Simulation summary

We ran one-shot HSE06 on r²SCAN+rVV10 orbitals and geometries on a freestanding (001)-oriented ZrO2 thin film 6 cation layers thick, cut from the ferroelectric orthorhombic Pca2_1 phase (c as the polar axis, unpassivated, surface polarity assigned as cleaved) (remark: not checked against measurements; the film left that phase as it relaxed, and what it became depends on the search) and found that its excess energy per surface area (mean of both faces, relative to the crystal) is 1.276 J/m² and its energy relative to the bulk monoclinic (P21/c) phase is 416.8 meV per cation.

We ran r²SCAN on r²SCAN+rVV10 geometries on a freestanding (001)-oriented Hf0.5Zr0.5O2 thin film 6 cation layers thick, cut from the ferroelectric orthorhombic Pca2_1 phase (slab with 2 NH3 taken up per side in a 26 Å² cell, c as the polar axis, Hf planes alternating with Zr planes, positive/negative faces defined as cut) (remark: not checked against measurements; the film left that phase as it relaxed, and what it became depends on the search) and found that its excess energy per surface area (mean of both faces, relative to the crystal and free NH3 at 0 K) is 0.506 J/m² and its energy relative to the bulk monoclinic (P21/c) phase and free NH3 at 0 K is 194.5 meV per cation.